First-principles data

[rev-vdW-DF2] atomic Ni adsorbed on Al/Ni-terminated NiAl(110) precovered with 2.4 Ni(Cp) per nm², cell cross-section 1.64 nm^2: shortest nickel-nickel bond from adsorbate to surface = 2.29 Å, minimum adsorbate–surface Ni–Al distance = 2.48 Å